First-principles data

At the PBEsol+DMFT level, a neutral Ta vacancy in Sr2TaNbO6 (P4/mmm) (40-atom cell) shows a maximum long-time d-shell magnetic moment in the paramagnetic phase of 0.197 Bohr magnetons and a maximum instantaneous local moment of a d shell of 1.450 Bohr magnetons.

According to PBEsol+DMFT, MgIn2Ru3Co6C3 (C2/m) has a maximum long-time d-shell magnetic moment in the paramagnetic phase of 0.500 Bohr magnetons, a maximum instantaneous local moment of a d shell of 1.483 Bohr magnetons and a mass enhancement factor of 1.902.

At the PBEsol+DMFT level, the (100) surface of HfMn4As2 (P42/mnm) (6.9 Å film) shows a maximum long-time d-shell magnetic moment in the paramagnetic phase of 3.572 Bohr magnetons and a maximum instantaneous local moment of a d shell of 3.727 Bohr magnetons.

At the PBEsol+DMFT level, substitutional Co on the Fe site (12-fold site) in ε-Fe5Al8 (1 in 10) shows a maximum long-time d-shell magnetic moment in the paramagnetic phase of 1.314 Bohr magnetons and a maximum instantaneous local moment of a d shell of 2.055 Bohr magnetons.

According to PBEsol+DMFT, substitutional Mn on the Li site in lithium niobite (LiNbO2) (P6_3/mmc) (25% Mn) has a maximum long-time d-shell magnetic moment in the paramagnetic phase of 4.459 Bohr magnetons and a maximum instantaneous local moment of a d shell of 4.521 Bohr magnetons.

According to PBEsol+DMFT, Cr substituting for Si in Zn2SiO4 (I-42d) (1 in 4) has a maximum long-time d-shell magnetic moment in the paramagnetic phase of 1.889 Bohr magnetons and a maximum instantaneous local moment of a d shell of 2.235 Bohr magnetons.

According to PBEsol+DMFT, Mn2Fe2PdNi (Amm2) has a maximum long-time d-shell magnetic moment in the paramagnetic phase of 2.263 Bohr magnetons and a maximum instantaneous local moment of a d shell of 2.894 Bohr magnetons.

At the PBEsol+DMFT level, DyNiSb2 (P4/nmm) shows a maximum long-time d-shell magnetic moment in the paramagnetic phase of 0.073 Bohr magnetons and a maximum instantaneous local moment of a d shell of 0.954 Bohr magnetons.

According to PBEsol+DMFT, WCrFeAl (F-43m) has a maximum long-time d-shell magnetic moment in the paramagnetic phase of 0.593 Bohr magnetons, a maximum instantaneous local moment of a d shell of 1.928 Bohr magnetons and a mass enhancement factor of 1.482.

According to PBEsol+DMFT, the (100) surface of CaMn2NP (Cmcm) (7.1 Å film) has a maximum long-time d-shell magnetic moment in the paramagnetic phase of 3.523 Bohr magnetons and a maximum instantaneous local moment of a d shell of 3.704 Bohr magnetons.

At the PBEsol+DMFT level, WMnFeAl (F-43m) shows a maximum long-time d-shell magnetic moment in the paramagnetic phase of 0.108 Bohr magnetons and a maximum instantaneous local moment of a d shell of 1.779 Bohr magnetons.

According to PBEsol+DMFT, a neutral Al antisite on the Si site (4-fold site) in Y2Ni4AlSi3 (P-4m2) (30-atom cell) has a maximum long-time d-shell magnetic moment in the paramagnetic phase of 0.072 Bohr magnetons and a maximum instantaneous local moment of a d shell of 0.981 Bohr magnetons.

At the PBEsol+DMFT level, Mn substituting for Al in Ta2AlC MAX phase (P63/mmc) (25% Mn) shows a maximum long-time d-shell magnetic moment in the paramagnetic phase of 0.684 Bohr magnetons and a maximum instantaneous local moment of a d shell of 2.109 Bohr magnetons.

According to PBEsol+DMFT, substitutional Au on the Rh site in TiIr6Rh (Fm-3m) (1 in 4) has a maximum long-time d-shell magnetic moment in the paramagnetic phase of 0.097 Bohr magnetons and a maximum instantaneous local moment of a d shell of 1.563 Bohr magnetons.

According to PBEsol+DMFT, substitutional Co on the Ni site (site 5 of 5) in MnFeNi6 (P4/mmm) (8.33% Co) has a maximum long-time d-shell magnetic moment in the paramagnetic phase of 3.369 Bohr magnetons and a maximum instantaneous local moment of a d shell of 3.563 Bohr magnetons.

According to PBEsol+DMFT, substitutional Ru on the Mn site in C38-type manganese aluminum germanide (1 in 8) has a maximum long-time d-shell magnetic moment in the paramagnetic phase of 2.266 Bohr magnetons and a maximum instantaneous local moment of a d shell of 2.775 Bohr magnetons.

At the PBEsol+DMFT level, ZrV2SnSe8 (C2) shows a maximum long-time d-shell magnetic moment in the paramagnetic phase of 1.140 Bohr magnetons, a maximum instantaneous local moment of a d shell of 2.043 Bohr magnetons and a mass enhancement factor of 1.765.

According to PBEsol+DMFT, N substituting for O (3-fold site) in Na2MnTeO6 (R3) (1 in 24) has a maximum long-time d-shell magnetic moment in the paramagnetic phase of 2.982 Bohr magnetons and a maximum instantaneous local moment of a d shell of 3.180 Bohr magnetons.

According to PBEsol+DMFT, PtNi2Te3SeS2 (P1) has a maximum long-time d-shell magnetic moment in the paramagnetic phase of 0.099 Bohr magnetons, a maximum instantaneous local moment of a d shell of 1.053 Bohr magnetons and a mass enhancement factor of 1.129.

According to PBEsol+DMFT, MgCrO3 (R-3) has a maximum long-time d-shell magnetic moment in the paramagnetic phase of 1.935 Bohr magnetons and a maximum instantaneous local moment of a d shell of 2.313 Bohr magnetons.

At the PBEsol+DMFT level, SrCuTeO6 (P312) shows a maximum long-time d-shell magnetic moment in the paramagnetic phase of 0.281 Bohr magnetons and a maximum instantaneous local moment of a d shell of 0.988 Bohr magnetons.

According to PBEsol+DMFT, the (110) face of Zr2TaFe (P4mm) (4.4 Å film) has a maximum long-time d-shell magnetic moment in the paramagnetic phase of 0.407 Bohr magnetons, a maximum instantaneous local moment of a d shell of 1.849 Bohr magnetons and a mass enhancement factor of 1.168.

At the PBEsol+DMFT level, a neutral Al antisite on the Ru site in RuCo2PtAl4 (Cmmm) (32-atom cell) shows a maximum long-time d-shell magnetic moment in the paramagnetic phase of 0.270 Bohr magnetons and a maximum instantaneous local moment of a d shell of 1.357 Bohr magnetons.

At the PBEsol+DMFT level, Ni2Cu4Sn7Sb (Pm) shows a maximum long-time d-shell magnetic moment in the paramagnetic phase of 0.046 Bohr magnetons, a maximum instantaneous local moment of a d shell of 0.950 Bohr magnetons and a mass enhancement factor of 1.067.

According to PBEsol+DMFT, substitutional Au on the Zn site (4-fold site) in Zn2VO4 (Imma) (1 in 8) has a maximum long-time d-shell magnetic moment in the paramagnetic phase of 0.809 Bohr magnetons and a maximum instantaneous local moment of a d shell of 1.597 Bohr magnetons.

At the PBEsol+DMFT level, MnRhAsO (P4/nmm) shows a maximum long-time d-shell magnetic moment in the paramagnetic phase of 4.662 Bohr magnetons and a maximum instantaneous local moment of a d shell of 4.697 Bohr magnetons.

At the PBEsol+DMFT level, a sheet of CrGaSe3 (Cmc21) (1 layer) shows a maximum long-time d-shell magnetic moment in the paramagnetic phase of 3.243 Bohr magnetons and a maximum instantaneous local moment of a d shell of 3.442 Bohr magnetons.

At the PBEsol+DMFT level, NbC (P-6m2) shows a maximum long-time d-shell magnetic moment in the paramagnetic phase of 0.111 Bohr magnetons, a maximum instantaneous local moment of a d shell of 1.660 Bohr magnetons and a mass enhancement factor of 1.083.

At the PBEsol+DMFT level, substitutional O on the N site (site 2 of 7) in Hf2Zr2Ti3N7 (R3m) (14.3% O) shows a maximum long-time d-shell magnetic moment in the paramagnetic phase of 0.196 Bohr magnetons and a maximum instantaneous local moment of a d shell of 1.479 Bohr magnetons.

At the PBEsol+DMFT level, Cr substituting for Si (site 1 of 2) in Pt2Si (P-62m) (16.7% Cr) shows a maximum long-time d-shell magnetic moment in the paramagnetic phase of 2.667 Bohr magnetons and a maximum instantaneous local moment of a d shell of 3.125 Bohr magnetons.

According to PBEsol+DMFT, Rh5NiAl4 (P4/mmm) has a maximum long-time d-shell magnetic moment in the paramagnetic phase of 0.694 Bohr magnetons, a maximum instantaneous local moment of a d shell of 1.159 Bohr magnetons and a mass enhancement factor of 1.970.

According to PBEsol+DMFT, Sr2IrCo (R3m) has a maximum long-time d-shell magnetic moment in the paramagnetic phase of 0.905 Bohr magnetons, a maximum instantaneous local moment of a d shell of 1.584 Bohr magnetons and a mass enhancement factor of 1.907.